Calculations on OsSi2 (Fm-3m) (on the lattice of FeSi2) with DFT-HSE06 (remark: without LO-TO splitting) yield a highest-frequency Γ mode without LO–TO splitting of 421 cm⁻¹.